Relaxed structures from a DFT study of the aqueous cleavage of the Ti-N bond of Ti(OOH)(OH)2-NHTi(OH)3 (a cluster model of titanium nitride in peroxide) by H2O2 (keeping its O-O bond); 3 further explicit waters

They can include metastable forms and fragments. Learned potentials proposed many of the starting structures.

The reactants' complex (15 H, 1 N, 12 O and 2 Ti atoms, singlet), relaxed in B3LYP-D4 in a continuum of water:
30
pbc="F F F"
O -1.619 1.14 -0.399
O -2.366 -0.101 -0.551
Ti -1.37 -0.369 1.112
O -2.149 0.318 2.411
O -1.327 -2.24 1.185
N 0.697 0.051 1.361
Ti 1.774 0.584 -0.336
O 0.589 0.794 -1.746
O 3.41 1.402 -0.452
O 2.261 -1.119 -0.588
O -1.712 -1.503 -2.778
O -0.274 -1.554 -2.817
O -0.924 2.925 2.193
O 0.393 -3.073 -0.709
O 1.044 2.541 0.385
H -0.847 1.077 -1.053
H 0.529 -4.031 -0.75
H -1.634 -2.784 1.926
H 0.779 0.765 2.091
H 0.357 -0.033 -2.246
H 3.536 2.357 -0.334
H 1.675 -1.921 -0.605
H -1.906 -0.948 -1.974
H -0.046 -2.21 -2.099
H -1.437 2.102 2.35
H -1.581 3.576 1.902
H -0.257 -2.9 0.024
H 1.099 -0.803 1.759
H 1.041 3.269 -0.256
H 0.267 2.688 0.994

The products' complex (15 H, 1 N, 12 O and 2 Ti atoms, singlet), relaxed in B3LYP-D4 in a continuum of water:
30
pbc="F F F"
O -4.621 -1.328 0.47
O -3.244 -1.722 0.732
Ti -2.654 -0.158 1.68
O -3.802 0.038 3.091
O -2.791 1.202 0.398
N 0.187 -0.667 -3.086
Ti 0.598 0.263 -1.148
O 2.287 0.705 -1.755
O -0.808 1.348 -1.339
O 0.379 -1.341 -0.352
O -0.93 0.215 2.366
O -1.05 -1.179 1.925
O 4.384 -0.554 -0.521
O 0.989 1.126 0.739
O 3.242 0.226 1.829
H 3.702 -0.085 -1.06
H -3.559 -0.026 4.028
H 0.851 -1.417 -3.3
H -0.75 -1.078 -3.119
H 2.467 1.528 -2.239
H -1.602 1.321 -0.722
H -0.152 -1.362 0.496
H 0.267 0.884 1.384
H 0.244 0.007 -3.855
H 5.225 -0.131 -0.749
H -4.588 -1.037 -0.46
H 1.844 0.818 1.163
H -3.654 1.544 0.114
H 3.772 0.919 2.253
H 3.766 -0.058 1.037

An intermediate (15 H, 1 N, 12 O and 2 Ti atoms, singlet), relaxed in B3LYP-D4 in a continuum of water:
30
pbc="F F F"
O 0.699 1.43 2.143
O -0.031 0.275 1.683
Ti 1.045 -1.073 0.796
O 0.931 -1.983 -0.878
O -0.743 -2.192 1.191
N 1.787 0.546 -0.463
Ti 0.355 1.601 -1.492
O 0.903 2.621 -2.875
O -1.425 1.104 -1.386
O 0.27 2.86 -0.131
O 2.76 -1.153 1.504
O 1.862 -2.134 2.093
O 0.564 -0.194 -2.705
O -1.702 -0.954 3.449
O -2.358 -1.424 -0.786
H 0.522 2.081 1.414
H 0.425 -2.809 -0.914
H -3.294 -1.318 -0.559
H 2.31 1.191 0.134
H 0.386 3.294 -3.348
H -2.047 1.737 -0.989
H 0.796 3.676 -0.152
H -1.097 -0.32 2.995
H 2.472 0.134 -1.104
H 0.646 -1.007 -2.11
H -0.161 -0.363 -3.327
H -1.257 -1.18 4.279
H -1.158 -1.973 2.06
H -2.041 -0.516 -1.014
H -1.422 -1.957 0.492

An intermediate (15 H, 1 N, 12 O and 2 Ti atoms, singlet), relaxed in B3LYP-D4 in a continuum of water:
30
pbc="F F F"
O 1.725 -0.61 1.501
O 0.605 -1.116 0.724
Ti -0.382 -0.13 2.086
O -0.122 -1.355 3.476
O 0.121 1.323 3.64
N 0.008 1.614 0.884
Ti 0.507 1.149 -1.103
O -1.561 0.613 -1.126
O 0.506 2.576 -1.925
O 2.298 0.804 -0.555
O -1.958 -0.661 1.174
O -2.207 0.276 2.267
O 0.666 -0.314 -2.621
O 1.465 -2.535 -1.418
O -1.892 -0.619 -3.555
H 2.149 0.017 0.823
H -0.18 2.243 3.567
H -0.087 1.037 4.544
H 0.772 2.175 1.271
H 0.917 -3.319 -1.578
H -1.879 0.141 -1.93
H 2.995 1.469 -0.647
H -0.82 2.213 0.933
H -0.167 -0.485 -3.121
H 0.753 -1.619 3.795
H 0.972 -1.203 -2.272
H 1.153 -2.167 -0.556
H -1.853 0.098 -0.321
H -2.24 -0.106 -4.302
H -2.263 -1.51 -3.657

An intermediate (15 H, 1 N, 12 O and 2 Ti atoms, singlet), relaxed in B3LYP-D4 in a continuum of water:
30
pbc="F F F"
O 0.54 1.451 2.445
O -0.033 0.283 1.824
Ti -1.373 0.911 -0.155
O -2.084 -0.779 0.343
O 0.03 2.263 0.045
N 0.055 -0.166 -1.445
Ti 1.772 -1.077 -0.818
O 3.258 -1.215 -1.882
O 1.063 -2.7 -1.056
O 2.047 -1.106 1.043
O -2.111 1.238 -1.837
O -2.833 1.905 -0.779
O 2.254 1.059 -0.627
O -2.278 1.694 1.731
O -1.53 -3.162 -0.772
H 0.533 2.065 1.657
H 0.11 -2.987 -0.933
H -0.157 3.153 -0.289
H -0.522 -0.848 -1.942
H 3.894 -0.486 -1.959
H 2.973 1.261 -0.008
H 2.038 -1.971 1.482
H -1.788 -3.844 -0.134
H -2.207 -0.955 1.288
H 1.47 1.631 -0.361
H 0.302 0.542 -2.144
H -2.795 2.507 1.607
H -1.63 1.898 2.428
H -1.777 -2.295 -0.346
H 0.777 -0.27 1.595

An intermediate (15 H, 1 N, 12 O and 2 Ti atoms, singlet), relaxed in B3LYP-D4 in a continuum of water:
30
pbc="F F F"
O 0.717 0.703 2.421
O -0.329 -0.09 1.824
Ti -1.335 1.023 -0.134
O -2.368 -0.581 0.082
O 0.223 2.11 0.308
N -0.002 -0.186 -1.403
Ti 1.111 -1.793 -0.806
O 2.619 -0.838 -0.886
O 1.518 -3.155 -1.965
O 1.076 -2.197 1.033
O -1.836 1.639 -1.827
O -2.543 2.302 -0.76
O 2.79 1.771 -0.451
O -2.287 1.726 1.728
O -0.936 -2.571 -0.751
H 0.768 1.421 1.726
H 0.903 -3.893 -2.111
H 0.041 3.052 0.449
H -0.631 -0.503 -2.148
H 2.77 0.14 -0.726
H 2.953 2.266 -1.268
H 1.913 -2.102 1.515
H -1.049 -3.375 -0.221
H -2.784 -0.742 0.943
H 1.84 1.951 -0.219
H 0.611 0.504 -1.842
H -2.542 2.663 1.743
H -1.784 1.571 2.544
H -1.58 -1.881 -0.383
H 0.154 -0.936 1.586

An intermediate (15 H, 1 N, 12 O and 2 Ti atoms, singlet), relaxed in B3LYP-D4 in a continuum of water:
30
pbc="F F F"
O -2.118 -0.99 -1.529
O -2.751 -1.228 -0.244
Ti -1.77 0.368 0.021
O -2.968 1.574 -0.724
O -0.281 1.466 -0.975
N -0.005 -0.783 0.648
Ti 0.989 -2.152 -0.492
O 1.777 -3.447 0.592
O -0.327 -2.806 -1.693
O 2.198 -1.34 -1.313
O -2.386 0.393 1.819
O -1.534 1.563 1.723
O 0.66 1.347 3.124
O 0.945 0.346 -3.046
O 1.667 2.317 0.659
H -1.427 -1.749 -1.628
H -2.663 2.306 -1.281
H 0.146 1.063 -1.787
H -0.311 -1.272 1.497
H 1.2 -4.08 1.048
H -0.132 -2.913 -2.638
H 1.443 2.009 1.563
H 0.692 -0.099 0.957
H -0.725 1.383 2.307
H 0.948 0.461 3.4
H 0.671 1.889 3.93
H 1.561 0.954 -3.483
H 1.51 -0.269 -2.511
H 2.52 1.904 0.455
H 0.468 1.785 -0.397

An intermediate (15 H, 1 N, 12 O and 2 Ti atoms, singlet), relaxed in B3LYP-D4 in a continuum of water:
30
pbc="F F F"
O -2.253 1.011 -1.16
O -1.971 -0.114 -2.034
Ti -0.237 0.403 -1.487
O 0.065 1.75 -2.775
O 0.492 1.892 -0.126
N -0.321 -0.607 0.37
Ti 1.264 -1.103 1.77
O 1.271 0.756 2.075
O 2.787 -1.495 2.69
O 0.028 -2.046 2.775
O 1.583 -0.508 -1.827
O 0.398 -1.128 -2.394
O 1.991 -1.904 0.171
O -2.424 2.882 -2.952
O -2.731 -1.817 2.621
H -2.482 1.763 -1.808
H 0.858 1.564 0.751
H 1.074 2.599 -0.443
H -1.005 -0.106 0.947
H -1.49 2.624 -3.144
H 3.733 -1.629 2.538
H 0.33 -2.608 3.508
H -0.768 -1.501 0.144
H 2.862 -2.321 0.244
H 0.73 2.451 -2.71
H 1.828 -1.13 -1
H -2.931 2.639 -3.743
H 1.979 1.125 2.625
H -1.75 -1.898 2.664
H -2.911 -1.544 1.709

An intermediate (15 H, 1 N, 12 O and 2 Ti atoms, singlet), relaxed in B3LYP-D4 in a continuum of water:
30
pbc="F F F"
O -2.497 1.658 -0.614
O -2.766 0.359 -1.212
Ti -0.861 0.444 -1.35
O -0.871 1.361 -3.012
O 0.553 1.662 -0.661
N -0.746 -0.221 0.754
Ti 0.766 -1.285 1.631
O 1.912 0.505 1.132
O 0.6 -0.668 3.346
O -0.189 -2.847 1.794
O 0.509 -0.941 -1.996
O -0.878 -1.374 -1.918
O 1.598 -1.93 -0.023
O -2.91 3.13 -2.742
O 2.707 -2.05 2.402
H -2.777 2.309 -1.338
H 2.009 1.115 1.879
H 1.075 2.12 -1.335
H -0.842 0.65 1.285
H -2.188 2.554 -3.1
H 1.22 -0.472 4.063
H -0.69 -3.028 2.605
H -1.615 -0.739 0.91
H 1.713 -2.888 -0.117
H -0.071 1.809 -3.326
H 1.001 -1.41 -1.164
H -3.707 2.892 -3.241
H 1.43 1.037 0.388
H 3.428 -2.095 1.753
H 3.086 -1.655 3.204

An intermediate (15 H, 1 N, 12 O and 2 Ti atoms, singlet), relaxed in B3LYP-D4 in a continuum of water:
30
pbc="F F F"
O -1.794 -1.558 -0.474
O -1.62 -2.754 0.336
Ti -0.684 -1.417 1.34
O 0.456 -2.26 2.47
O -1.972 -0.804 2.415
N 0.035 0.545 1.016
Ti -0.509 1.62 -0.648
O 0.333 0.858 -1.901
O 0.037 3.364 -0.409
O -2.365 1.532 -0.811
O 0.94 -1.837 -0.215
O 0.598 -1.717 -1.607
O -3.547 1.196 1.649
O 3.031 1.267 -1.785
O 3.249 -0.755 -0.011
H -1.135 -1.682 -1.21
H 1.209 -2.826 2.232
H -2.622 -0.074 2.187
H 1.059 0.483 1.008
H 1.88 -1.431 -0.136
H 0.813 3.746 -0.848
H -2.794 0.933 -1.441
H -0.21 1.088 1.85
H 0.554 -0.712 -1.759
H -3.193 1.346 0.737
H -4.478 0.956 1.527
H 3.43 1.096 -2.652
H 2.056 1.17 -1.922
H 3.974 -1.351 -0.253
H 3.268 -0.02 -0.684

An intermediate (15 H, 1 N, 12 O and 2 Ti atoms, singlet), relaxed in B3LYP-D4 in a continuum of water:
30
pbc="F F F"
O -1.017 2.513 -2.373
O 0.322 2.074 -2.087
Ti 0.304 -0.162 -1.677
O -1.212 0.34 -0.716
O -0.147 -0.519 -3.38
N 0.306 -2.041 -0.828
Ti 0.186 -2.107 1.336
O 0.198 -3.678 1.854
O -0.305 -0.859 2.708
O 2.043 -1.529 1.309
O 2.154 0.037 -1.501
O 1.796 0.504 -0.174
O 0.615 3.359 0.143
O -1.894 -1.862 0.687
O -0.8 1.55 1.681
H -1.541 1.887 -1.818
H -1.116 0.849 0.134
H -0.977 -0.437 -3.876
H -0.48 -2.573 -1.215
H 2.725 -2.162 1.041
H -0.016 -0.993 3.622
H 2.015 -0.306 0.443
H 0.539 2.591 -1.232
H 1.153 -2.537 -1.121
H 0.191 2.734 0.779
H 1.536 3.438 0.438
H -2.507 -1.687 1.419
H -1.906 -1.049 0.117
H -1.576 1.923 2.124
H -0.588 0.699 2.162

The products' complex (15 H, 1 N, 12 O and 2 Ti atoms, singlet), relaxed in B3LYP-D4 in a continuum of water:
30
pbc="F F F"
O -0.655 -1.108 4.107
O 0.75 -0.894 3.752
Ti -0.328 -1.171 2.232
O -0.245 -3.397 2.633
O -0.832 0.576 1.735
N -0.393 1.771 -3.515
Ti 1.153 1.284 -2.043
O 1.64 3.075 -1.802
O -0.709 1.977 -0.54
O -0.047 -0.492 -1.787
O 0.005 -1.826 0.408
O 1.22 -1.379 1.09
O 2.241 0.671 -3.121
O 2.04 0.718 -0.197
O -2.429 -1.745 2.021
H -0.557 2.892 -0.262
H 0.295 -3.903 2.005
H -0.061 2.448 -4.207
H -0.713 0.949 -4.033
H 2.394 3.434 -2.294
H -0.748 1.452 0.306
H 0.099 -1.163 -2.471
H 2.09 1.442 0.448
H -1.215 2.18 -3.062
H -0.065 -0.995 -0.901
H 0.074 -3.641 3.517
H 1.72 -0.098 0.316
H -1.298 1.112 2.395
H -2.58 -2.703 2.08
H -2.845 -1.463 1.19

The reactants' complex (15 H, 1 N, 12 O and 2 Ti atoms, singlet), relaxed in B3LYP-D4 in a continuum of water:
30
pbc="F F F"
O 2.588 0.777 0.813
O 1.817 -0.454 0.921
Ti 0.338 0.24 1.983
O 0.621 -1.23 -1.352
O -0.843 -0.954 2.062
N -0.423 1.389 0.367
Ti -0.178 1.102 -1.714
O 0.021 0.132 -3.692
O -0.818 2.487 -2.336
O 1.693 1.433 -1.591
O -1.458 -2.906 -0.438
O -2.304 -1.936 0.201
O -2.049 0.014 -1.625
O 1.726 -0.453 3.607
O -0.063 1.583 3.25
H 2.332 1.088 -0.109
H -0.048 -1.875 -1.049
H 2.156 -1.313 3.466
H -0.052 2.331 0.536
H -1.495 -3.676 0.159
H -0.737 0.204 -4.294
H 2.033 2.286 -1.9
H -1.428 1.48 0.551
H -2.198 -0.689 -0.934
H 1.176 -1.048 -0.554
H -2.843 0.57 -1.631
H 1.359 -0.477 4.505
H 0.209 -0.818 -3.6
H 0.589 2.273 3.445
H -1.718 -1.56 0.954

The reactants' complex (15 H, 1 N, 12 O and 2 Ti atoms, singlet), relaxed in B3LYP-D4 in a continuum of water:
30
pbc="F F F"
O 2.045 1.4 1.707
O 1.946 -0.058 1.799
Ti 0.208 0.289 2.533
O 0.838 -0.926 -0.611
O -0.558 -1.213 2.615
N -0.94 1.299 1.16
Ti -0.554 1.207 -0.974
O -0.172 0.534 -2.98
O -1.465 2.482 -1.461
O 1.201 1.91 -0.7
O -0.802 -3.086 0.025
O -1.834 -2.374 0.73
O -2.056 -0.319 -0.974
O 1.973 -1.028 -3.06
O 0.236 1.117 4.19
H 1.816 1.602 0.736
H 0.351 -1.744 -0.377
H 2.819 -0.556 -3.098
H -0.867 2.299 1.378
H -0.646 -3.875 0.576
H 0.661 0.007 -3.151
H 1.35 2.848 -0.896
H -1.929 1.062 1.29
H -2.031 -1.075 -0.322
H 1.391 -0.717 0.173
H -2.976 -0.015 -1.017
H 1.761 -1.11 -2.097
H -0.231 1.214 -3.668
H -0.206 0.75 4.971
H -1.327 -1.924 1.503
